crystal & symmetry & theory & remark & result \\
\hline
Fe4Pt2Au3 intermetallic & Imm2 & r2SCAN meta-GGA & - & formation energy from the elements -0.03 eV atom⁻¹ \\
RuCu3Al6 intermetallic & P3m1 & SevenNet-0 (machine-learned potential) & - & formation energy from the elements -0.35 eV atom⁻¹ \\
As7BiS12 & Pm & N12 & doubtful: it includes the strain energy of another functional's geometry & formation energy from the elements -0.08 eV atom⁻¹ \\
TiW2Mo3Co7 & R3m & r2SCAN meta-GGA & - & N(E) within ~0.4 eV of EF 1.073 states/eV per atom; DOS spin polarization near EF -21.39 %; highest spin magnetic moment among all atomic sites 1.772 μB \\